Computed values

Q: What does GGA-PBEsol give for monoclinic OsFeSb3As in Pm (uniaxially strained by +1.5% along [010])?
A: The volume per atom is 19 A^3/atom.

Task: estimate the WC result for rhombohedral Cd2AsCl in R3m.
Answer: volume per atom 28 A^3/atom

Task: estimate the PET-OMAD-S (machine-learned potential) result for CaAl2HfO6 in Imm2 (-1.2% uniaxial strain along [100]).
Answer: volume per atom 10 A^3/atom

Task: estimate the PBE+D3(BJ) result for trigonal AlIn2N3 in P3m1.
Answer: volume per atom 13 A^3/atom